{"formula": "tetragonal Ag3 Ru1 Sc4", "sg": "P4/mmm", "xc": "PET-MAD-S 1.6 (machine-learned potential)", "volume [A^3/atom]": 19.0}
{"formula": "orthorhombic ordered Mo0.5W0.5Pt2", "sg": "Pmmn", "xc": "EAM (force field)", "volume [A^3/atom]": 15.7}
{"formula": "SrSn2Se3", "sg": "P-3m1", "xc": "SevenNet-0 (machine-learned potential)", "volume [A^3/atom]": 29.2}
{"formula": "monoclinic ordered Sn0.25Ge0.75", "sg": "P2/m", "xc": "PET-OMat-S (machine-learned potential)", "volume [A^3/atom]": 27.1}
{"formula": "rhombohedral Al1 Ca1 Ga2 Pd4", "sg": "R-3m", "xc": "PBEsol", "volume [A^3/atom]": 16.4}
{"formula": "hexagonal Al3 Mn1 Si2 Zr3", "sg": "P-62m", "xc": "r2SCAN+rVV10", "volume [A^3/atom]": 16.5}
{"formula": "trigonal Mn1 Sb1 Te1", "sg": "P3m1", "xc": "r2SCAN+rVV10", "volume [A^3/atom]": 25.1}
{"formula": "Sc4Si3GeO14", "sg": "P1", "xc": "rigid-ion Morse (force field)", "volume [A^3/atom]": 11.8}
{"formula": "rhombohedral Ag4 Co3 Ir1 Te8", "sg": "R-3m", "xc": "PBEsol", "volume [A^3/atom]": 24.7}
{"formula": "rhombohedral Au1 Bi2 Pd3 Sb6", "sg": "R-3", "xc": "PET-OMat-S (machine-learned potential)", "volume [A^3/atom]": 24.9}
{"formula": "cubic Be1 Mg3 Po4", "sg": "P-43m", "xc": "r2SCAN", "volume [A^3/atom]": 33.7}
{"formula": "triclinic ordered Al0.25Ga0.75P0.5As0.5", "sg": "P-1", "xc": "r2SCAN+D4", "volume [A^3/atom]": 21.6}